Computed values

With DFT (r2SCAN), we obtain for an O atom (bonded to 1 In, 1 Ga and 1 Zn at 1.86 to 2.11 Å) in amorphous InGaZnO4 of low density (5.24 g/cm³) (defect-free, quenched sample 1) (remark: such values missed their lab check; a learned potential made the glass) a C_Q (e²qQ/h) of ¹⁷O of 4.78 MHz and an EFG asymmetry parameter η of 0.79.